First-principles data

Cs₃Sb₂Cl₉ (R3m, No. 160), sulfur replacing chlorine (SCl) by r²SCAN+rVV10, against HSE06's band edges -> dopant acceptor level above the valence band maximum 1.56 eV, deepest defect energy level (above the VBM or below the CBM, whichever is closer) 1.56 eV
Li₂Zn₃S₄ (P4̄m2, No. 115), phosphorus replacing sulfur (PS) by r²SCAN, against HSE06's band edges -> dopant acceptor level above the valence band maximum 1.01 eV, deepest defect energy level (above the VBM or below the CBM, whichever is closer) 1.01 eV